DFT results

AgNi$_{2}$Co$_{3}$ in P-3m1 was studied in PBE, where its ΔE$_{f}$ equals 0.16 eV per atom. Fe$_{2}$RuBiO$_{6}$ in R3 was studied in PBEsol, where its ΔE$_{f}$ equals -1.08 eV per atom. Within MACE-MPA-0 (machine-learned potential), HfO7TiY2 in C2/m, No. 12 (C2/m-ordered, unlike-pair fraction 0%) is found to have a ΔE$_{f}$ of -3.58 eV per atom. TiHfPb$_{2}$O$_{6}$ in P4/mmm was studied in PBEsol, where its ΔE$_{f}$ equals -2.48 eV per atom. L12-ordered Ni$_{3}$Co was studied in PET-OMat-S (machine-learned potential), where its ΔE$_{f}$ equals 0.01 eV per atom. CuFeRh2F12 in P-1 was studied in PBEsol, where its ΔE$_{f}$ equals -1.76 eV per atom. Within PBE, TiZrPb$_{2}$O$_{6}$ in Pmm2 is found to have a ΔE$_{f}$ of -2.40 eV per atom. Within PET-OMAD-S (machine-learned potential), In$_{7}$As$_{3}$Sb$_{4}$ in Cm is found to have a ΔE$_{f}$ of -0.11 eV per atom. Ga$_{7}$As$_{2}$Sb$_{5}$ in R3m was studied in PET-MAD-S 1.6 (machine-learned potential), where its ΔE$_{f}$ equals -0.27 eV per atom. ZrSiC$_{2}$ in P-6m2 was studied in rSCAN (remark: doubtful: it includes the strain energy of another functional's geometry), where its ΔE$_{f}$ equals 0.38 eV per atom. Within PET-MAD-S 1.6 (machine-learned potential), Ti$_{2}$Si$_{4}$C$_{5}$ in R-3m (remark: doubtful: it includes the strain energy of another functional's geometry) is found to have a ΔE$_{f}$ of -0.31 eV per atom. ZnMgO$_{2}$ in P4/mmm was studied in PBE, where its ΔE$_{f}$ equals -2.02 eV per atom. Within PET-OMAD-S (machine-learned potential), GeSi$_{3}$C$_{3}$Sn in R3m is found to have a ΔE$_{f}$ of 0.34 eV per atom. Within rev-vdW-DF2, ReMoS$_{4}$ in P-6m2 is found to have a ΔE$_{f}$ of -0.70 eV per atom. GaBNP in Pmn2$_{1}$ was studied in MS2, where its ΔE$_{f}$ equals -0.48 eV per atom. Within PET-OMAD-S (machine-learned potential), PbSiSb2 in R3m is found to have a ΔE$_{f}$ of 0.34 eV per atom. Al$_{2}$IrNb in I-4m2 was studied in PBE (remark: doubtful: it includes the strain energy of another functional's geometry), where its ΔE$_{f}$ equals -0.46 eV per atom. Within PET-OMat-S (machine-learned potential), GaIn$_{5}$N$_{6}$ in P3m1 is found to have a ΔE$_{f}$ of -0.02 eV per atom. Within MACE-MPA-0 (machine-learned potential), HfZrSe$_{4}$ in P-4m2 is found to have a ΔE$_{f}$ of -1.03 eV per atom. Within r2SCAN, WHf$_{3}$O$_{8}$ in P-4m2 (remark: doubtful: it includes the strain energy of another functional's geometry) is found to have a ΔE$_{f}$ of -3.27 eV per atom. HfGe$_{3}$O$_{8}$ in I4/mmm was studied in PBE, where its ΔE$_{f}$ equals -1.47 eV per atom. Ca$_{4}$PSbO in Amm2 (ordered Amm2 structure with 67% unlike-atom pairs) was studied in r2SCAN (remark: doubtful: it includes the strain energy of another functional's geometry), where its ΔE$_{f}$ equals -1.86 eV per atom. Ni$_{4}$Pt$_{4}$GeSi$_{7}$ in Pm was studied in PBEsol, where its ΔE$_{f}$ equals -0.62 eV per atom. Within PBE+D3(BJ), WNbS$_{4}$ in P-6m2 is found to have a ΔE$_{f}$ of -1.04 eV per atom.